According to DFT (r2SCAN), YFe2Co2B in Cmmm has an atomic volume of 12.9 A^3/atom.
At the r2SCAN+U level, VCr₈Cu₇O₃₂ in P1̄, triclinic shows an atomic volume of 11.7 A^3/atom.
According to DFT (r2SCAN), Hf23VN12 in Pmm2 (no spin) has an atomic volume of 15.2 A^3/atom.
According to DFT (r2SCAN), InGeS₃ in P3̄1m, trigonal has an atomic volume of 23.7 A^3/atom.